| Compound | Case | Method | Remark | Polar angle of the tail axis measured from the substrate normal [deg] |
|---|---|---|---|---|
| bare Cu(100) | ordered monolayer of the thiol C11H24S (R-SH → RS* + ½ H2, R = undecyl), 3.94 molecules per nm², 1 per cell | rev-vdW-DF2 | this kind of calculation missed its lab check; without the metal adatoms that real thiolates bind; such tilts were far too large | 48 |
| bare Ta(110) | ordered monolayer of the phosphonic acid C4H11O3P (R-PO(OH)2 → RPO3H* + ½ H2, R = butyl), 4.35 molecules per nm², 1 per cell | rev-vdW-DF2 | this kind of calculation missed its lab check; such tilts were far too large | 37 |
| pristine (110) facet of W | ordered monolayer of the phosphonic acid C10H6F17O3P (R-PO(OH)2 → RPO3H* + ½ H2, R = 1H,1H,2H,2H-perfluorodecyl), 3.54 molecules per nm², 1 per cell | rev-vdW-DF2 | this kind of calculation missed its lab check; such tilts were far too large | 29 |
| bare Co(0001) | ordered monolayer of the sulfonic acid C8H18O3S (R-SO3H → RSO3* + ½ H2, R = octyl), 3.81 molecules per nm², 1 per cell | rev-vdW-DF2 | this kind of calculation missed its lab check; such tilts were far too large | 50 |
| pristine (110) facet of Mo | ordered monolayer of the alcohol C18H38O (R-OH → RO* + ½ H2, R = octadecyl), 4.77 molecules per nm², 1 per cell | rev-vdW-DF2 | this kind of calculation missed its lab check; such tilts were far too large | 33 |
| bare α-Al2O3(0001) | ordered monolayer of the phosphonic acid C18H39O3P (R-PO(OH)2 → RPO3H* + H*, R = octadecyl, H* on a surface anion), 5.11 molecules per nm², 1 per cell | rev-vdW-DF2 | this kind of calculation missed its lab check; such tilts were far too large; protons moved, so the layer isn't quite the equation's product; includes a rearrangement of the surface | 30 |
| α-quartz SiO2(0001) with 9.7 geminal silanols per nm² | ordered monolayer of the silanetriol C11H24O3Si (O-H* + R-Si(OH)3 → O-Si(OH)2R* + H2O, R = undec-10-enyl), 4.87 molecules per nm², 1 per cell | rev-vdW-DF2 | this kind of calculation missed its lab check; such tilts were far too large; the silanes aren't cross-linked; includes a rearrangement of the surface | 35 |
| clean Cu₂O(111) | ordered monolayer of the alcohol C10H5F17O (R-OH → RO* + H*, R = 1H,1H,2H,2H-perfluorodecyl, H* on a surface anion), 3.23 molecules per nm², 1 per cell | rev-vdW-DF2 | this kind of calculation missed its lab check; such tilts were far too large; a non-stoichiometric surface may be more stable; protons moved, so the layer isn't quite the equation's product; includes a rearrangement of the surface | 41 |
| clean TiN(100) | ordered monolayer of the thiol C6H6S (R-SH → RS* + ½ H2, R = phenyl), 3.74 molecules per nm², 1 per cell | rev-vdW-DF2 | this kind of calculation missed its lab check; such tilts were far too large | 49 |
| bare Ru(0001) | ordered monolayer of the phosphonic acid C4H11O3P (R-PO(OH)2 → RPO3H* + ½ H2, R = butyl), 3.97 molecules per nm², 1 per cell | rev-vdW-DF2 | this kind of calculation missed its lab check; such tilts were far too large | 51 |
| pristine (001) facet of monoclinic-phase HfO₂ | ordered monolayer of the phosphonic acid C8H19O3P (R-PO(OH)2 → RPO3H* + H*, R = octyl, H* on a surface anion), 3.79 molecules per nm², 1 per cell | rev-vdW-DF2 | this kind of calculation missed its lab check; such tilts were far too large | 49 |
| bare rutile TiO2(110) | ordered monolayer of the thiol C12H26S (R-SH → RS* + H*, R = dodecyl, H* on a surface anion), 2.61 molecules per nm², 1 per cell | rev-vdW-DF2 | this kind of calculation missed its lab check; sensitive to the slab's thickness; such tilts were far too large | 63 |
| bare GaN(10-10) | ordered monolayer of the thiol C12H26S (R-SH → RS* + H*, R = dodecyl, H* on a surface anion), 3.04 molecules per nm², 1 per cell | rev-vdW-DF2 | this kind of calculation missed its lab check; such tilts were far too large | 58 |
| H-terminated Si(111) (one H per surface Si atom) | ordered monolayer of the alkene C12H7F17 (Si-H* + R-CH=CH2 → Si-CH2CH2R*, R = 1H,1H,2H,2H-perfluorodecyl), 2.61 molecules per nm², 1 per cell | rev-vdW-DF2 | this kind of calculation missed its lab check; such tilts were far too large | 48 |
| β-Si3N4(0001) with 6.0 OH and 6.0 NH per nm² | ordered monolayer of the silanetriol C18H40O3Si (O-H* + R-Si(OH)3 → O-Si(OH)2R* + H2O, R = octadecyl), 2 molecules per nm², 1 per cell | rev-vdW-DF2 | this kind of calculation missed its lab check; such tilts were far too large; the silanes aren't cross-linked | 69 |
| bare Au(111) | ordered monolayer of the thiol C11H24S (R-SH → RS* + ½ H2, R = undecyl), 4.58 molecules per nm², 1 per cell | rev-vdW-DF2 | this kind of calculation missed its lab check; without the metal adatoms that real thiolates bind; such tilts were far too large; without the herringbone reconstruction | 38 |